| formula | symmetry | system | functional | remark | result |
|---|---|---|---|---|---|
| HfZr2Cu intermetallic | P4/mmm | (110) slab, t_film = 11.1 Å | r²SCAN | - | work function 3.84 eV |
| lanthanum iron iridium phosphide La2FeIr3P4 | P-4m2 | ruthenium substituting for iron, substituted fraction x = 1/4 | HISS | doubtful: the cell isn't fully relaxed | average DOS within approximately ±0.4 eV of the Fermi level 0.275 states/eV per atom |
| Ba2P7Br | P21/m | neutral phosphorus-site vacancy (site 3 of 5), 40-atom supercell | GGA-PBEsol | - | M_tot per cell 1 μB; max. atomic spin moment ms 0.088 μB |
| B2 RuAl | - | magnesium substituting for aluminum, substituted fraction x = 1/16 | AM05 | - | average DOS within approximately ±0.4 eV of the Fermi level 0.813 states/eV per atom |